Computed values

## fluorinated rutile SnO2(110) (9.3 F/nm²), ligand transfer F* + SiHCl(CH3)2 → Cl* + SiHF(CH3)2, which hands Cl to a top Sn atom (originally bonded to 5 O and 1 F), 1.29 nm² cell
r2SCAN+rVV10 results
remark: sensitive to the slab's thickness
Bader atomic charge of the reacting tin atom in the transition-state structure: 2.57 e
Bader atomic charge of the reacting fluorine atom in the transition-state structure: -0.83 e
Bader atomic charge of the reacting silicon atom in the transition-state structure: 2.93 e
Bader atomic charge of the reacting chlorine atom in the transition-state structure: -0.61 e

## α-cristobalite SiO2(101) with a single-silanol density of 4.9 nm⁻², reaction O-Sn(NMe2)2(OH)* + H2O → O-Sn(NMe2)(OH)2* + HNMe2 (co-reactant's ligand exchange; following O-H* + Sn(NMe2)4 → O-Sn(NMe2)3* + HNMe2 and then O-Sn(NMe2)3* + H2O → O-Sn(NMe2)2(OH)* + HNMe2; the grafted Sn is bonded to one O of the surface), 1.63 nm² cell
r2SCAN+rVV10 results
remark: charges from the smooth valence density
net charge on the reacting Sn atom from Bader analysis of the transition state: 2.34 e
net charge on the reacting N atom from Bader analysis of the transition state: -1.21 e